Formula; Case; Functional; Remark; Result
OH-terminated amorphous HfO2 (6.7 OH nm⁻²); reaction O-H* + Hf(NEtMe)4 → O-Hf(NEtMe)3* + HNEtMe (Hf(NEtMe)4 = tetrakis(ethylmethylamido)hafnium), 1.19 nm² cell, gas at 10 Pa; transition-state theory on HSE06-D3(BJ)//r²SCAN+rVV10; "r2SCAN+rVV10 missed its lab check on sticking probabilities; an upper limit; crowded by its periodic images; includes a rearrangement of the surface; one patch of a glass that a learned potential made"; decadic logarithm of the rate coefficient in s⁻¹ for reaction out of the adsorbed state at 250 °C 12.3
bare Cu(111); "reaction [C4H9S]* + Ru(C6H6)(chd) → [C4H9S]Ru(C6H6)* + chd (Ru(C6H6)(chd) = (benzene)(1,3-cyclohexadiene)ruthenium) at a full inhibitor layer of butanethiol (bound by BuSH → C4H9S* + ½ H2; 6.1 per nm²), 1.48 nm² cell"; r²SCAN+rVV10; "not checked against measurements; from a constrained structure, not a true saddle"; "ETS relative to the separated reactants 7.64 eV; activation barrier from the adsorbed state 8.02 eV"
bare W(110); "reaction W-[C4H11Si]* + HfCl4 → W-HfCl3* + [C4H11Si]Cl at a full inhibitor layer of butylsilane (bound by SiH3(nBu) → SiC4H11* + ½ H2; 4.7 per nm²), 1.48 nm² cell"; rev-vdW-DF2//r²SCAN+rVV10; "not checked against measurements; from a constrained structure, not a true saddle"; "ETS relative to the separated reactants 2.65 eV; activation barrier from the adsorbed state 2.97 eV"
dried amorphous SiO2 with 1.4 × 10¹⁴ free OH/cm² and strained, exposed surface Si; reaction O-H* + Mo(PhEt)2 → O-Mo(PhEt)(PhEt·H)* (Mo(PhEt)2 = bis(ethylbenzene)molybdenum), 1.45 nm² cell; optB88-vdW//r²SCAN+rVV10; "not checked against measurements; one patch of a glass that a learned potential made; the slab has a lower form"; reaction energy from the separated reactants to the adsorbed products -0.87 eV
clean ruthenium (0001) surface; "reaction [C3H3N2]* + Ru(tmm)(CO)3 → [C3H3N2]Ru(tmm)(CO)2* + CO (Ru(tmm)(CO)3 = tricarbonyl(trimethylenemethane)ruthenium) at a full inhibitor layer of imidazole (bound by imidazole → C3H3N2* + ½ H2; 4.4 per nm²), 1.57 nm² cell"; r²SCAN+rVV10; "a spectator ligand has slipped on or left its metal; an unconfirmed saddle"; "q_Bader of the reacting N atom at the transition state -1.27 e; q_Bader of the reacting Ru atom at the transition state 0.98 e; q_Bader of the reacting C atom at the transition state 1.13 e"
clean (100)-oriented TiN surface; "tricarbonyl(trimethylenemethane)ruthenium adsorbed on a full inhibitor layer of pinacolborane (bound by HBpin → HBpin*; 2.2 per nm²), 1.78 nm² cell"; r²SCAN+rVV10; not checked against measurements; adsorption energy for molecular (undissociated) adsorption, negative if favourable -0.42 eV
bare amorphous Al2O3 substrate; "tetrakis(dimethylamido)hafnium adsorbed on a full inhibitor layer of aniline (bound by aniline → C6H6N* + H*; 2.7 per nm²), 1.11 nm² cell"; rev-vdW-DF2//r²SCAN+rVV10; "not checked against measurements; one patch of a glass that a learned potential made"; adsorption energy for molecular (undissociated) adsorption, negative if favourable -1.04 eV
bare Mo(110); "reaction C2H5* → C2H4 + H* at a full inhibitor layer of iodoethane (bound by EtI → C2H5* + I*; 2.6 per nm²), 1.54 nm² cell"; transition-state theory on optB88-vdW//r²SCAN+rVV10; "r2SCAN+rVV10 missed its lab check on layers' densities and losses; the loss may only thin the layer"; "log10(net TOF / s⁻¹) at 150 °C, without competing reactions 5.8; log10(net TOF / s⁻¹) at 250 °C, without competing reactions 7.9; log10(net TOF / s⁻¹) at 350 °C, without competing reactions 9.3; log10(net TOF / s⁻¹) at 450 °C, without competing reactions 10.3"
non-crystalline Si3N4 with 4.3 surface NH2 and 4.3 surface NH per square nanometer; "reaction [C8H18O3P]* + Ru(tmm)(CO)3 → [C8H18O3P]Ru(tmm)(CO)2* + CO (Ru(tmm)(CO)3 = tricarbonyl(trimethylenemethane)ruthenium) at a full inhibitor layer of octylphosphonic acid (bound by OctPO3H2 + NH2* → PC8H18O3* + NH3; 4.3 per nm²), less one molecule per cell,, 1.16 nm² cell, gas at 10 Pa"; transition-state theory on rev-vdW-DF2//r²SCAN+rVV10; "not checked against measurements; a lower path may exist; a structure isn't fully relaxed; energies may be too low, as the slab itself rearranged; from a constrained structure, not a true saddle; its edge-sharing tetrahedra may be unusually reactive; one patch of a glass that a learned potential made; the final products' energy is unknown; the reference layer relaxed to a lower form; the slab has a lower form; with estimated vibrations"; "log10(net TOF / s⁻¹) at 150 °C, without competing reactions -56.8; log10(net TOF / s⁻¹) at 250 °C, without competing reactions -46.0; log10(net TOF / s⁻¹) at 350 °C, without competing reactions -38.6"